Simulation summary

DFT (LDA) run on TiPt2S2Se4 (P3m1, #156), -1.5% equibiaxial strain in (0001), other strain components zero finished: density of states within about 0.2 eV of the Fermi level = 0.280 states/eV per atom, energy relative to the unstrained cell = 6.018 meV/atom, mean in-plane stress, positive in tension = -3.499 GPa